DFT results

formula  symmetry  expt.  theory  bulk modulus [GPa]
trigonal PtAuInBi  No. 156  -  r2SCAN  100
triclinic Zn8Si18O41(BO3)2  No. 1  -  r2SCAN  39
monoclinic MgZr4N6  No. 12  -  r2SCAN  189
Zr2InC  R-3m  Zr2InC (MAX phase, P63/mmc): bulk modulus 127 GPa  r2SCAN  125
Zr3Ti2Pt3  P63/mcm  -  r2SCAN  163
trigonal Sr3Mg2CdZn3Sb6  No. 156  -  r2SCAN  44
V2O4F  C2/m  -  r2SCAN+U+rVV10  42
tetragonal LiCuFeSnS4  No. 82  -  r2SCAN+U  57
trigonal Ag3Zn5Al3  No. 156  -  r2SCAN  99
hexagonal Ta3As2Se  No. 189  -  r2SCAN+rVV10  185
KAuS  Pnma  -  r2SCAN+rVV10  14
monoclinic Li2ZrWN4  No. 7  -  r2SCAN  99